interstitial H in amorphous InGaZnO4 (cooled at 270 K/ps) (168-atom sample no. 5) was studied in DD-PBE0 + transition-state theory with r²SCAN prefactors (remark: a learned potential made the glass; the activation energy is too high, to judge by measurements), where its log10 of the defect's diffusivity in cm²/s (at 100 °C, Fermi level at the conduction band minimum, with trapping at charge -1) equals -25.1, its log10 of the defect's diffusivity in cm²/s (at 200 °C, Fermi level at the conduction band minimum, with trapping at charge -1) equals -19.9, its log10 of the defect's diffusivity in cm²/s (at 300 °C, Fermi level at the conduction band minimum, with trapping at charge -1) equals -16.5 and its log10 of the defect's diffusivity in cm²/s (at 400 °C, Fermi level at the conduction band minimum, with trapping at charge -1) equals -14.0.